DFT results

[r2SCAN] tetragonal platinum indium silicide PtInSi2 in P4/nmm, tetragonal: total magnetic moment per atom = 0.00 μB per atom
[r2SCAN] tetragonal intermetallic V5Mn2Zn3 in P4/nmm, tetragonal (remark: the magnetic order is undecided): total magnetic moment per atom = 0.32 μB per atom
[r2SCAN] triclinic BeMg2Si3N6 in P1, triclinic: total magnetic moment per atom = 0.00 μB per atom
[r2SCAN] Fe4Be21B3 in R-3m (remark: the magnetic order is undecided): total magnetic moment per atom = 0.11 μB per atom